First-principles data

1. ordered Bi2Te1.5S1.5 [R3m], temperature: 600, bands: hse06, carriers: holes, doping: 19: phonons at Γ and the response to a field (r²SCAN+rVV10) εs (AMSET input) 64.7, effective polar phonon frequency in energy units 24 meV
2. SrLa2Te4 [I-42d]: hybrid DFT (HSE06) calculated Eg 1.89 eV
3. FeCo3Al2 [P4/mmm]: DFT (r2SCAN) modulus of rigidity 124 GPa, Young modulus 306 GPa
4. KZnSb [P63/mmc]: DFT (r2SCAN) largest eigenvalue of κ_lat (r2SCAN, phonon BTE, T = 300 K) 3.87 W/m-K